First-principles data

## La6CO5 in C2/m, (010) surface, 16.4 Å thin film
HISS results
computed energy band gap: 0.00 eV

## Cd2Zn3Se2Te3 in Cm
HSE06 results
computed energy band gap: 1.13 eV

## Al5GaSi6P6 in Cm
DD-RSH-CAM results
computed energy band gap: 1.81 eV

## AgIn5 in Cmmm, (010) surface, 19.6 Å thin film
r²SCAN+D3(BJ) results
computed energy band gap: 0.00 eV